DFT results

tetragonal Ti4O5(100)/tetragonal BPO4(100) interface by r2SCAN+rVV10 -> shortest interatomic distance across the interface 2.12 angstrom, dipole-induced potential shift at the interface -3.34 eV
tetragonal CoPt(100)/tetragonal InGaSb2(100) [zincblende (110)] interface by r2SCAN+rVV10 -> shortest interatomic distance across the interface 2.49 angstrom, dipole-induced potential shift at the interface 0.339 eV
fcc Cu(100)/cubic ZnSe(100) interface by r2SCAN+rVV10 -> shortest interatomic distance across the interface 2.39 angstrom, dipole-induced potential shift at the interface -1.74 eV
orthorhombic NiGe(011)/orthorhombic AlInN2(110) [wurtzite (10-10)] interface by r2SCAN+rVV10 -> shortest interatomic distance across the interface 1.91 angstrom, dipole-induced potential shift at the interface 0.936 eV